Computed values

## tetragonal SrSnO3 (I4/mcm), -3.6% uniaxial strain along [110], other dimensions held
hybrid DFT (HSE06) results
onset of strong absorption (10 per μm): 5.612 eV
reflectance at 589 nm: 9.272 %
refractive index at 589 nm: 1.876
extinction coefficient at 589 nm: 0.000
refractive index at 193 nm: 2.099
extinction coefficient at 193 nm: 0.220

## BaSrTl2I6 (R3), +4.5% uniaxial strain along [0001]
SCAN results
onset of strong absorption (10 per μm): 4.030 eV
reflectance at 589 nm: 12.46 %
refractive index at 589 nm: 2.091
extinction coefficient at 589 nm: 0.000
refractive index at 193 nm: 1.470
extinction coefficient at 193 nm: 1.320

## MgZnBiSbN4 (Pc), +1% biaxial strain in the (001) plane
DFT (PBEsol) results
onset of strong absorption (10 per μm): 1.624 eV
reflectance at 589 nm: 27.63 %
refractive index at 589 nm: 2.544
extinction coefficient at 589 nm: 1.226
refractive index at 193 nm: 2.050
extinction coefficient at 193 nm: 1.651

## copper(I) dicyanamide (CuC2N3) (No. 63), +3.6% shear strain between [001] and [100]
mTASK results
onset of strong absorption (10 per μm): 3.432 eV
reflectance at 589 nm: 12.93 %
refractive index at 589 nm: 2.123
extinction coefficient at 589 nm: 0.000
refractive index at 193 nm: 1.512
extinction coefficient at 193 nm: 1.148